Calculated properties

S(O)₂(OH)(OOH) + SiH₃(GeH₃) → H₂SO₄ + SiH₂(OH)(GeH₃) (in water), undissociated molecules at 1 mol/L in pure water, no explicit solvent; ωB97M-V/C-PCM//B3LYP-D4 (remark: checked against only a few measurements); free energy of reaction ΔGr (T = 25 °C) -426.0 kJ mol⁻¹
reaction SiCl4* → SiCl3* + Cl* on Si-terminated CoSi2(111) precovered with 2.7 Me-amd per nm², 1.49 nm² cell, Me-amd: N,N'-dimethylacetamidinate; harmonic transition-state theory on r2SCAN+rVV10//rev-vdW-DF2 (remark: the same calculation in rev-vdW-DF2 missed its lab check on clean surfaces' barriers; the layer has a lower arrangement that the search missed; the barrier may be too low, as DFT didn't follow the whole path; may be too fast, as any rise to the separated fragments isn't counted); log10 kf(200 °C) in s⁻¹ 5.3; log10 kf(300 °C) in s⁻¹ 6.8; log10 kf(400 °C) in s⁻¹ 7.8; log10 of the reactive sticking probability at 300 °C, assuming no blocking by the layer -4.0